Simulation summary

When the reaction SiCH3* → CH3* + Si* on Si-terminated IrSi(011) (axes b < a < c) precovered with 12.7 Si per nm² (in-plane cell area 1.57 nm²) is calculated with RPBE//rev-vdW-DF2 (remark: the surface itself rearranges), the activation barrier relative to the adsorbed reactant is 1.68 eV and the reverse reaction barrier with respect to separately adsorbed products is 2.01 eV.
When AbC/AbC-stacked SnSSe over HfSe2 (Se, Sn and S planes from the bottom up) (stacking order: bottom → top, anions: uppercase, in-plane lattices: strained to match) is calculated with HSE06 on r²SCAN+rVV10 geometries (remark: not checked against measurements), the computed VBM–CBM gap is 1.1 eV.
When a Nb-for-Zn substitution (NbZn) in zincblende ZnSe is calculated with hybrid DFT (HSE06) (remark: less sure for a partly filled d or f shell; the host's gap may be too narrow), the (+/2+) defect level above the top of the valence band is 0.40 eV, the (+/2+) defect level below the bottom of the conduction band is 2.02 eV, the (0/+) defect level above the top of the valence band is 2.19 eV and the (0/+) defect level below the bottom of the conduction band is 0.23 eV.
When Ir on Ga's site in zinc-blende GaAs [F-43m] (charge +1, spin 1/2, about C3v symmetry, nucleus: Ga with 4 As at 2.45 to 2.46 Å, 7.97 Å from the atom with the most spin, mean of 3 alike) is calculated with r²SCAN on HSE06 geometries (remark: sensitive to the k-mesh), the integrated spin magnetization in the atom's Voronoi volume is 0.006 electrons.
We ran hybrid DFT (HSE06) on a vacancy–Y defect pair (VO–YHf) in HfZrO4 [Pc] (polar orthorhombic phase, Hf and Zr in alternate (001) planes, charge 0, spin 1/2, on the O site with 2 Hf and 1 Zr at a mean 2.11 Å, about C1 symmetry, nucleus: O with 2 Zr at 2.08 to 2.19 Å, 1 Hf at 2.10 Å and 1 Y at 3.02 Å, 4.75 Å from the atom with the most spin) and found that its local p-channel spin population (PAW-sphere projection) is 0.013 electrons.
We ran harmonic transition-state theory on RPBE//rev-vdW-DF2 on the elementary step CH2C(CH)NCCHN* → CH2C(C)NCCHN* + H* at the Co/Si-terminated (110) surface of CoSi2 and found that its log10 of the forward rate constant in s⁻¹ at 200 °C is -2.9, its log10 of the forward rate constant in s⁻¹ at 300 °C is 0.0, its log10 of the forward rate constant in s⁻¹ at 400 °C is 2.1 and its 300 °C reverse rate constant per site at unit coverages, log10(k/s⁻¹) is 8.2.
When oxygen-deficient Al-doped rutile TiO2 (2 Ti-site Al and 1 O vacancy in 8 f.u.) (lowest-energy ordering sampled, (101) thin film, 50% of the misfit with MoO2 accommodated elastically, P1 structure, undistorted rutile axes) is calculated with DFT-LDA (remark: not checked against measurements; the film keeps a shear from its dopants' order; undoped rutile TiO2 comes out much too soft; includes local shifts around the defects), the ionic polarization P_ion (nominal charges) is 15.0 μC/cm².
We ran r²SCAN on HSE06 geometries on B on Mg's site next to a vacancy of Mg in MgO [Fm-3m] (charge 0, spin 1/2, about Cs symmetry, nucleus: Mg with 6 O at 2.00 to 2.23 Å, 2.23 Å from the atom with the most spin) (remark: HSE06, which gave the structure, may spread the hole too far; the isotropic part lacks core polarization) and found that its ²⁵Mg isotropic hyperfine coupling constant is 4.48 MHz and its anisotropic ²⁵Mg hyperfine coupling constant b (A∥ = a + 2b) is -0.55 MHz.
When solid C4ClF10Sb (SMILES FC(F)(F)[C](F)(F)[Sb]([Cl])[C](F)(F)C(F)(F)F) (crystal of discrete molecules packed in P21/c, 4 f.u. in the primitive cell) is calculated with PBE0-D4//rev-vdW-DF2 (remark: the same calculation in rev-vdW-DF2 missed its lab check on differences between like compounds; the crystal's bond lengths may be wrong, to judge by measurements), the sublimation energy at 0 K without ZPE is 65.1 kJ mol⁻¹, the ΔH_sub(298 K) is 60.5 kJ mol⁻¹ and the dispersion component (D4) of the static energy of sublimation is 71.9 kJ mol⁻¹.
We ran r²SCAN+rVV10 with spin–orbit coupling on intralayer interstitial H in free-standing monolayer PtS2 (1T phase) (remark: the same atoms are lower as another defect; its spin or shape changed in this method; such values missed their lab check) and found that its (0/+) defect level above the top of the valence band is 0.10 eV, its (0/+) defect level below the bottom of the conduction band is 1.91 eV and its position of the +1/0 defect transition level relative to E_vac is -6.49 eV.
We ran r²SCAN+rVV10 on CO on the fully Si–OH terminated Si(111) surface (intact molecule, surface coverage 0.87 nm^-2) (remark: an idealized termination) and found that its substrate deformation energy E_def,sub is 0.02 eV, its adsorbate contribution to the deformation energy is 0.00 eV, its adsorbate-surface interaction energy E_int at the adsorbed geometry is -0.25 eV, its non-local dispersion part of the adsorption energy is -0.08 eV, its change in zero-point vibrational energy on adsorption is 0.03 eV and its harmonic wavenumber of the highest-frequency adsorbate mode is 2204 1/cm.
We ran rev-vdW-DF2 on an antiparallel CdCl2/GaSe heterobilayer with AbbA CbA stacking (CdCl2 on top) (stacking order: bottom → top, anions: uppercase, in-plane lattices: strained to match) (remark: not checked against measurements) and found that its electrostatic potential difference (vacuum above minus vacuum below) is 48.5 mV, its rigid-layer shear mode frequency is 14.9 1/cm and its rigid-layer compressional mode frequency is 27.7 1/cm.
We ran HSE06-D3(BJ)//r²SCAN+rVV10 on the ligand transfer F* + CCl4 → Cl* + CFCl3, which hands Cl to a top Zr atom (originally bonded to 5 F and 3 O) on fluorinated m-ZrO2(-111) with 18.0 F/nm² (surface area of 1.33 nm² per cell) (remark: not checked against measurements; other bonds change too; the product has a lower form; the starting site has a lower form; the surface is metastable, as it has a lower form) and found that its net reaction energy including product desorption, relative to the separated reactants is 0.86 eV and its energy change on desorption of the gaseous product is 0.51 eV.
When outward diffusion of O at the Si-terminated hexagonal MoSi2(10-11) surface (the most weakly bound atom of an adsorbed layer of 9.8 O atoms/nm² (7 per cell), with the others left on the surface, from its most stable site up to 2.15 Å deep to that on the surface) is calculated with rev-vdW-DF2 (remark: not checked against measurements; the layer reconstructs the surface, and other reconstructions may be lower; a whole plane shifted sideways, so it may depend on the slab's size; metastable, as a structure with a displaced host atom lies lower), the pre-exponential factor at 300 °C is 8.8e+12 s⁻¹.
When CH4 on a clean Ge(111) slab with a (2×2) adatom–rest-atom structure (intact molecule, surface coverage 0.60 nm^-2) is calculated with r²SCAN+rVV10, the minimum nonbonded H(ads)···Ge(surf) distance is 3.42 Å and the largest change in C-H bond length on adsorption is 0.003 Å.
We ran r²SCAN+rVV10 with HSE06 band edges on a Sc-for-Ge substitution (ScGe) in cristobalite-like GeSe2 [I-42d] (remark: less sure for a partly filled d or f shell; this method missed its lab check) and found that its (−/+) defect level above the top of the valence band is 0.44 eV and its (−/+) defect level below the bottom of the conduction band is 1.94 eV.